amorphous SnO2, reaction Sn-O + NH3 → Sn-NH2 + H-O of one molecule with one Sn-O bond, at one 2.06 Å bond picked as typical, with the attacked Sn bonded to 5 O, and the leaving O to 3 Sn at angles of 119° and 131° to the bond, with the molecule beside it, before it reacts by r2SCAN+rVV10 (remark: a learned potential made the glass; other bonds change too) → internuclear distance r between the attacked tin and the leaving oxygen 2.11 Å, internuclear distance r between the attacked tin and the nitrogen of the attacking molecule 2.18 Å, d(N_molecule–H_transferred) 1.02 Å, separation between the departing oxygen and the hydrogen being transferred 2.26 Å